Simulation summary

Formula; System; Method; Remark; Adsorption energy (negative if bound) [eV]
Me2O adsorbed on α-cristobalite SiO2(101) with 4.9 single silanols per nm²; non-dissociative adsorption, θ = 0.61 nm⁻²; rev-vdW-DF2//r2SCAN+rVV10; the same calculation in r2SCAN+rVV10 missed its lab check; -0.62